## reaction MoCp2Cl* → MoCp2* + Cl* on Mo(110)
r2SCAN+rVV10//rev-vdW-DF2 results
remark: the same calculation in rev-vdW-DF2 missed its lab check; the barrier may be far too high, as the path may not begin at the reactant's lowest pose
activation barrier from the adsorbed reactant: 0.69 eV